At the HSE06 level, FeOsP4 (space group P2/m) shows a mean atomic volume of 14 A^3/atom.

At the r2SCAN+D3(BJ) level, SnZn2SiN4 (space group I-4) shows a mean atomic volume of 12 A^3/atom.